Computed values

PBEsol run on SrNb2O6 (strontium metaniobate) (P-31m) finished: E_onset (α = 10 μm⁻¹) = 3.958 eV, optical reflectivity at a wavelength of 589 nm = 16.31 %, n at 589 nm = 2.355, optical extinction coefficient at a wavelength of 589 nm = 0.000, n at 193 nm = 1.654, optical extinction coefficient at a wavelength of 193 nm = 0.907
TASK run on MoS2 (moly disulfide) (P-6m2) finished: E_onset (α = 10 μm⁻¹) = 2.030 eV, optical reflectivity at a wavelength of 589 nm = 38.16 %, n at 589 nm = 4.150, n at 193 nm = 2.091, optical extinction coefficient at a wavelength of 193 nm = 2.569 [experiment: MoS2 (molybdenite, P63/mmc): refractive index = 4.7 (at 589.3 nm)]